formula, symmetry, system, functional, remark, result
MgBa2H6(111) slab, Fm-3m, 4.6 Å slab, PET-MAD-S 1.6 (machine-learned potential), -, surface energy 0.33 J/m²
PdZrMg, P31m, "B(i)×, calculated in a cell of 27 atoms", rev-vdW-DF2, "doubtful: the average over energy may be far from the value at the Fermi level itself, and can even change the other way", density of states within about 0.4 eV of the Fermi level 0.755 states/eV per atom
W2Cr2CN3, P-6m2, "Mo substituting for W, 25% Mo", LDA (VWN), -, density of states within about 0.4 eV of the Fermi level 0.572 states/eV per atom
CuNb2C MAX phase, -, "v(Cu)×, calculated in a cell of 32 atoms", hybrid DFT (HSE06), -, density of states within about 0.4 eV of the Fermi level 0.497 states/eV per atom
GaCd2LiSeS3, Cm, -, DFT (PBEsol), -, mean electron mass 0.19 electron masses
Al3InAsSb3, Amm2, "Al(In)×, calculated in a cell of 32 atoms", hybrid DFT (HSE06), -, computed widest gap near the Fermi level 1.004 eV; computed gap between filled and empty levels 1.004 eV
GaHg2CuTe4, I-4, -, r²SCAN+D3(BJ)+SOC, -, computed gap between filled and empty levels 0.000 eV
Cu13Pd3, Amm2, "Pd(Cu)× (site 3 of 7), calculated in a cell of 32 atoms", DFT (PBEsol), -, density of states within about 0.4 eV of the Fermi level 0.333 states/eV per atom